Computed values

- an O vacancy in a stack of monoclinic HfO2(010) between Mo(110) electrodes with 5.6 more O per nm², 4.7 Å from the electrode's outer plane at interface 2, in the monoclinic HfO2, at a site bonded to 3 Hf, 9.4×10¹³ per cm²: DFT-HSE06 (remark: one site in one model; not checked against measurements) formation energy at the electrode's Fermi level (against O2 molecules) 6.41 eV, scavenging energy to move this site's O into the electrode (negative if favourable) (between the electrode's inner atoms) 5.90 eV, energy to move this site's O to the nearer interface (negative if favourable) 2.64 eV
- substitutional nitrogen at the O site in the 180° polarization domain wall lying on (100) in Pca2_1 Hf0.5Zr0.5O2, with the tetragonal pattern reversed and the polar layers in register, cations ordered in planes that alternate along c, charge -1, defect at (0.25, 0.75, 0.25) of the non-polar parent's cell, 3-fold O site, one defect per 51 Å² of wall: LDA on r²SCAN+rVV10 geometries (remark: not checked against measurements; the wall doesn't stay at some places; uncorrected for its images' field, which can attract the wall) binding energy to the wall (positive if they attract) 0.060 eV
- a-SiN:H with 20 at.% H (Si44N62H26 model), reaction Si-H + H2S → Si-SH + H2 of one molecule with one Si-H bond, at one 1.48 Å bond picked as typical, with the attacked Si bonded to 2 H and 2 N, and the leaving H to 1 Si: r²SCAN+rVV10 (remark: the glass is a bond-switching model) zero-point correction to the reaction energy (from the free gas and the empty glass, with the by-product removed to the gas) -0.10 eV
- reaction Ni(CH2CHCH2)(Cp)* → Ni(CH2CHCH)(Cp)* + H* on Ni-terminated δ-Ni2Si(100) (axes b < a < c): harmonic transition-state theory on optB88-vdW//rev-vdW-DF2 (remark: the same calculation in rev-vdW-DF2 missed its lab check on barriers) log10 of the forward rate constant in s⁻¹ (200 °C) 8.6, log10 of the forward rate constant in s⁻¹ (300 °C) 9.3, log10 of the forward rate constant in s⁻¹ (400 °C) 9.8, log10 of the backward rate constant in s⁻¹ (300 °C, per site at unit coverages) 10.6, log10 of the reaction probability per collision from the gas (300 °C) 0.0
- zinc blende Zn0.67Mg0.33O with uncompensated vacancies on 6.25% of the O sites, stress-free, one quasi-random Zn32Mg16O45 cell: HSE06 on r²SCAN+rVV10 geometries (remark: not checked against measurements) highest filled level relative to the wurtzite phase's (aligned at the anions) 0.32 eV, lowest empty level relative to the wurtzite phase's (aligned at the anions) -0.57 eV
- single molybdenum solute atom on a substitutional site 5.2 Å below the (110) surface of rhodium: RPBE on rescaled rev-vdW-DF2 geometries (remark: the same calculation in rev-vdW-DF2 missed its lab check on pure metals) substitution energy (Mo taken from solid Mo, Rh returned to solid Rh) -0.98 eV
- pristine MgO(100), Cl atom (bonded to Mg of the surface; accepting an H bond from O) of reacted HCl (split into Cl (on Mg) and H (on O)), coverage 0.71 per nm²: HSE06 ΔSCF on r²SCAN+rVV10 geometries (remark: not checked against measurements; other products may be lower) core-level Cl 2p3/2 binding-energy shift (relative to Cl bonded to H in gaseous HCl) -5.43 eV
- N2/ε-TaN(10-11) (N-terminated surface): rev-vdW-DF2 shortest bond from adsorbate N to surface Ta 2.01 Å, N-N bond length within the adsorbate 1.36 Å
- Cl replacing Si at the coincidence heterointerface of the tetragonal polymorph of WSi2, (110) face, and the Ta-terminated (0001) face of WC-prototype TaN, one solute atom per 0.71 nm², matched at 4:9 surface cells, rotated by 0.2°, TaN strained by 3.1% and 2.3%: DFT-r2SCAN (remark: this method missed its lab check; an idealized interface, with no sites tried inside the TaN; the host has moments that may be an artifact; the conductor would break within itself first) Rice-Wang change in the work of separation per solute atom (negative if embrittling) (solute on the TaN fracture surface) -5.17 eV, change in the work of separation per area (solute on the TaN fracture surface) -1.17 J/m²
- hydroxylated monoclinic HfO2(-111), with 2.3 terminal OH and 2.3 bridging OH per nm², C atom (in C5H13O2Si; bonded to 2 H, C and Si) of the adsorbed product of the step O-H* + Si(nPr)(OMe)3 → O-Si(nPr)(OMe)2* + MeOH, coverage 0.76 per nm²: r²SCAN+rVV10 (remark: the product may have lower forms) bond length C-H 1.10 Å, bond length C-C 1.53 Å, bond length C-Si 1.90 Å, height above the adsorbate-free surface's top heavy atom 2.4 Å
- amorphous indium gallium zinc oxide with an atomic ratio of In:Ga:Zn = 2:2:1, In atom (bonded to 5 O and 1 H; to 5 O without the defect; 2.00 Å from the defect) at interstitial H (charge -1; as H on metal; nearest metals In at 1.9 Å, In at 2.0 Å, Zn at 2.5 Å, Ga at 2.7 Å and Zn at 3.1 Å): DFT-r2SCAN (remark: not checked against measurements; a learned potential made the glass; usually not the lowest form at this charge; includes a lasting rearrangement of the glass; without the cell's charged background, about 0.2 eV higher per unit of positive charge; with the core hole its sign may differ) initial-state In 1s binding-energy shift (relative to its element's mean in the defect-free film) -0.03 eV, initial-state In 1s binding-energy shift (relative to the same atom without the defect) 0.20 eV
- P at the coincidence interface of Rh(111) with β-Si3N4(0001), one solute atom per 1.56 nm², matched at 25:3 surface cells, rotated by 30°, Si3N4 strained by 2% and 2%: DFT-r2SCAN (remark: this method missed its lab check; an idealized interface, with no sites tried inside the Si3N4; the host has moments that may be an artifact; may not be fully relaxed; includes a transfer of charge that parted faces wouldn't have) Rice-Wang change in the work of separation per solute atom (negative if embrittling) (solute on the Si3N4 fracture surface) 2.01 eV, change in the work of separation per area (solute on the Si3N4 fracture surface) 0.21 J/m²
- La,Nb-codoped polar orthorhombic HfO2 (Pca2₁) with 3.12% La and 3.12% Nb on the cation sites, stress-free, one quasi-random Hf30LaNbO64 cell, uniform polarization reversal through the tetragonal structure: r²SCAN+rVV10 (remark: not checked against measurements) switching barrier 72.1 meV per formula unit, energy of the reversed state relative to the start, with the dopants left in place -3.9 meV per formula unit, spontaneous polarization (half the charge switched along c) 53.3 μC/cm²
- wurtzite Al0.75Sc0.25N with La on 16.7% of the cation sites, (0001) film at -3% biaxial strain, one quasi-random Al28Sc12La8N48 cell, uniform polarization reversal through the layered hexagonal structure: DFT-PBEsol (remark: not checked against measurements) switching barrier 390.6 meV per formula unit, energy of the reversed state relative to the start, with the dopants left in place -4.8 meV per formula unit, spontaneous polarization (half the charge switched along c) 119.3 μC/cm²
- Co (space group Fm-3m, cubic), suspended (111)-oriented film, 1 nm in thickness,, 5 atomic layers, 300 K, current along [10-1]: DFT-PBEsol (remark: not checked against measurements; a lower magnetic state may have been missed) ballistic conductance per width (Fermi level shifted by -0.2 eV) 15.3 G₀/nm, ballistic conductance per width (Fermi level shifted by -0.1 eV) 15.6 G₀/nm, ballistic conductance per width (Fermi level shifted by +0.1 eV) 17.6 G₀/nm, ballistic conductance per width (Fermi level shifted by +0.2 eV) 17.3 G₀/nm
- 2×1-reconstructed Si(100) with each dimer atom terminated by one H, reaction Si-H* + SiMe3(OMe) → Si-SiMe3* + MeOH (ligand exchange on a hydrogen-ended surface), 1.18 nm² cell: r²SCAN+rVV10 H-O distance at the transition state (a bond that the reaction forms) 0.99 Å, Si-Si distance at the transition state (a bond that the reaction forms) 2.83 Å, Si-H distance at the transition state (a bond that the reaction breaks) 2.29 Å, Si-O distance at the transition state (a bond that the reaction breaks) 1.93 Å, lower bound on the transition state's imaginary frequency 99 cm-1
- gas-phase reaction Fe(CO)4(PEt3) → Fe(CO)4 + PEt3: ωB97M(2)//PBE0-D3(BJ) (remark: this method missed its lab check; far from the other functionals; a ground state's spin is unsure) bond dissociation enthalpy at 298 K 336.1 kJ/mol
- polar orthorhombic (Pca21) HfO2 with Al on 12.5% of the cation sites and compensating vacancies on 3.12% of the O sites, (111) film at 0% biaxial strain, one quasi-random Hf28Al4O62 cell, single domain, axis 1 the long one and 3 along the polarization as counted from fluorite: DFT (LDA) (remark: not checked against measurements; a more distorted form of the stress-free polar phase is lower) elastic constant C44 84 GPa, elastic constant C55 61 GPa, elastic constant C66 109 GPa
- H at an interstitial site in amorphous InGaZnO4 formed by cooling at 270 K/ps, mean over sites: DD-PBE0 (remark: a learned potential made the glass; not checked against measurements; only 14 of 32 sites gave a value; in r2SCAN it would probably ionise first at some sites; a larger cell would probably lower r2SCAN's barrier at some sites) lowest single-hop barrier (charge -1, from H on metal to a hydroxyl) 1.14 eV
- Zr substituting for Al at the Σ5 (210)[001] symmetric tilt grain boundary in CsCl-type NiAl, substituting for Al 1.9 Å from the boundary plane, one solute atom per 0.73 nm²: DFT-r2SCAN (remark: not checked against measurements) segregation energy from a substitutional site in bulk NiAl (negative if bound) -0.88 eV
- FeB-type NiY, r2SCAN structure, axes b < c < a: PBEsol + Boltzmann transport with a constant relaxation time (remark: the same calculation in r2SCAN missed its lab check on Hall coefficients for a constant mean free path; a component's sign depends on the scattering that is assumed; so anisotropic that a polycrystal's value can lie far from the mean) ordinary weak-field Hall coefficient at 295 K (negative if electron-like) (field along a) 1.96 ×10⁻¹⁰ m³/C, ordinary weak-field Hall coefficient at 295 K (negative if electron-like) (field along b) -1.21 ×10⁻¹⁰ m³/C, ordinary weak-field Hall coefficient at 295 K (negative if electron-like) (field along c) 3.29 ×10⁻¹⁰ m³/C, ordinary weak-field Hall coefficient at 295 K (negative if electron-like) (averaged over directions) 1.35 ×10⁻¹⁰ m³/C
- P-doped silica glass (PSG, atomic P/Si = 1/8, Si32P4O74 supercell), reaction Si-O + HF → Si-F + H-O of one molecule with one Si-O bond, at one 1.62 Å bond picked as typical, with the attacked Si bonded to 4 O, and the leaving O to 2 Si at an angle of 148° to the bond, at the transition state: r²SCAN+rVV10 (remark: the glass is a bond-switching model) Bader charge of the attacked Si 3.27 e, Bader charge of the leaving O -1.56 e, Bader charge of the molecule's F -0.81 e, Bader charge of the transferred H 0.68 e
- bare Ru(0001), reaction [C4H9S]* + Ru(EtCp)2 → EtCp* + [C4H9S]Ru(EtCp) (Ru(EtCp)2 = bis(ethylcyclopentadienyl)ruthenium) at a full inhibitor layer of butanethiol (bound by BuSH → C4H9S* + ½ H2; 5.7 per nm²), less one molecule per cell,, 1.57 nm² cell, gas at 10 Pa: transition-state theory on optB88-vdW//r²SCAN+rVV10 (remark: not checked against measurements; an inhibitor lifts off the surface, over an unknown barrier; from a constrained structure, not a true saddle; includes a rearrangement of the surface; its electronic state is in doubt; the top may be a constrained point on the way into the layer; with estimated vibrations) log10 of the rate constant of the reaction from the adsorbed state in s⁻¹ (250 °C) -12.5
- alpha-BeO, substitutional silicon on the oxygen site (Si(O)): DD-RSH-CAM (remark: the host's gap may be too wide) transition level above valence band (+1/0) 6.28 eV, transition level below conduction band (+1/0) 5.40 eV, transition level above valence band (0/-1) 7.16 eV, transition level below conduction band (0/-1) 4.51 eV, transition level above valence band (-1/-2) 7.98 eV, transition level below conduction band (-1/-2) 3.70 eV